Calculated properties

SCAN run on TiPt2S2Se4, sheet, +2% uniaxial strain along a shortest lattice vector (remark: doubtful) finished: VBM depth below vacuum = 5.95 eV
HSE06 run on ordered SnS0.5Se0.5, 2D form finished: VBM depth below vacuum = 4.48 eV
PBEsol run on FeGaO2Br2, sheet (remark: doubtful) finished: VBM depth below vacuum = 6.28 eV
PBE+D3 run on BiSbSe3, 2D form (remark: doubtful) finished: VBM depth below vacuum = 5.64 eV
PBE run on ordered Hg0.5Zn0.5Cl2, 2D form, +3% in-plane uniaxial strain perpendicular to the shortest lattice vector, other dimensions fixed finished: VBM depth below vacuum = 7.60 eV
HSE06 run on Hf2ZrTiN4Br4, sheet, +2.25% biaxial strain in its plane (remark: doubtful) finished: VBM depth below vacuum = 7.21 eV
PBE+U run on CuF2, 2D form, at the lattice parameters of AgF2 finished: VBM depth below vacuum = 8.24 eV
r²SCAN+rVV10 run on Pb3BiSb5Te12, 2D form finished: VBM depth below vacuum = 5.35 eV
r2SCAN run on WAsBr, 2D form, biaxially strained in plane by +1% (remark: doubtful) finished: VBM depth below vacuum = 6.05 eV
LDA run on Al6Te3SeS2, 2D form (remark: doubtful) finished: VBM depth below vacuum = 5.68 eV
HSE03 run on TiZr2S6, 2D form, uniaxially strained in-plane by +1.2%, normal to a shortest lattice vector finished: VBM depth below vacuum = 6.61 eV
HSE06 run on ordered InSe0.5S0.5, 2D form, biaxially strained in plane by -1.2% (remark: doubtful) finished: VBM depth below vacuum = 6.83 eV
r2SCAN run on MoTe2, 2D form finished: VBM depth below vacuum = 5.07 eV
LDA run on Bi2Te3, 2D form finished: VBM depth below vacuum = 5.51 eV
LDA run on TiS2, 2D form finished: VBM depth below vacuum = 6.81 eV
PBEsol run on Hf4P2Se3OCl2, 2D form (remark: doubtful) finished: VBM depth below vacuum = 5.27 eV
PBE+D4 run on Sb2S3, sheet finished: VBM depth below vacuum = 5.62 eV
HSE06 run on ordered Ge0.5Sn0.5Se2, 2D form, biaxially strained in plane by +0.8% finished: VBM depth below vacuum = 6.28 eV
PBE run on ordered Cd0.5Hg0.5Br2, 2D form finished: VBM depth below vacuum = 7.09 eV
PBE run on Sn3PbO4, 2D form, uniaxially strained in-plane by +0.8%, normal to a shortest lattice vector (remark: doubtful) finished: VBM depth below vacuum = 5.37 eV
PW91 run on MoW3S2Se6, 2D form, biaxially strained in plane by +1% (remark: doubtful) finished: VBM depth below vacuum = 5.53 eV
r2SCAN run on MoSe2, 2D form finished: VBM depth below vacuum = 5.58 eV
r2SCAN run on GeS, 2D form, +1.5% uniaxial strain along the shortest lattice vector finished: VBM depth below vacuum = 5.31 eV
PBEsol+D3(BJ) run on As2Te3, 2D form, -0.75% uniaxial strain along the shortest lattice vector finished: VBM depth below vacuum = 4.70 eV